1. tetragonal CuW4 (I4/m): GGA-PBEsol E_form 0.3 eV atom⁻¹
2. hexagonal OsB2: RPA@r2SCAN E_form -0.2 eV atom⁻¹
3. monoclinic PbCaBa2Te4 (P2/m): r²SCAN E_form -1.6 eV atom⁻¹
4. cubic In3CuBa (Pm-3m): HSE E_form -0.2 eV atom⁻¹
5. CaC2-type BaO2: GGA-PBEsol E_form -2.0 eV atom⁻¹; vs measured: formation enthalpy = -635.93 kJ/mol (298 K)
6. monoclinic PbCdSr4P2As2 (Pm): SCAN (remark: doubtful: it includes the strain energy of another functional's geometry) E_form -0.9 eV atom⁻¹
7. monoclinic In2LuTe2S2 (Cm): GGA-PBEsol E_form -0.8 eV atom⁻¹
8. triclinic GaInCu2Te2Se2 (P1): GGA-PBEsol E_form -0.3 eV atom⁻¹
9. trigonal Al2MoW3C2 (P3m1): r²SCAN E_form 0.0 eV atom⁻¹
10. orthorhombic Pt3Rh (Pmmm): LDA (remark: doubtful: it includes the strain energy of another functional's geometry) E_form 0.0 eV atom⁻¹
11. rhombohedral Na2CsSb (R-3m): rev-vdW-DF2 (remark: doubtful: it includes the strain energy of another functional's geometry) E_form -0.4 eV atom⁻¹
12. monoclinic ordered La3As1.5P0.5 (Cm): r²SCAN E_form -1.4 eV atom⁻¹
13. Ni3AuIn8 (Pm-3m): LDA E_form -0.2 eV atom⁻¹
14. rhombohedral Zn4MgSSe4 (R3m): PET-OMAD-S (machine-learned potential) E_form -0.8 eV atom⁻¹
15. tetragonal NaCs2AsBr5Cl (I4mm): r²SCAN E_form -1.5 eV atom⁻¹
16. monoclinic BiInLi2Te4 (P2/m): r²SCAN E_form -0.6 eV atom⁻¹